First-principles data

Within r2SCAN meta-GGA, an O atom (bonded to 1 In, 1 Ga and 2 Zn; to 1 Ga and 2 Zn without the defect; 2.64 Å from the defect) at an O vacancy holding two H (charge 0; as two H on metals; the missing O was bonded to 3 In and 1 Zn; nearest metals Zn at 1.9 Å, In at 2.2 Å, In at 2.2 Å, In at 2.3 Å and Zn at 3.0 Å) in InGaZnO₄ with an amorphous structure (remark: not checked against measurements; a learned potential made the glass; with the core hole its sign may differ) is found to have an O 1s XPS binding energy shift (initial-state approximation) referenced to the mean of all O sites in the defect-free film of 0.45 eV and an initial-state chemical shift of the O 1s XPS binding energy from the same atom's defect-free value of 0.02 eV.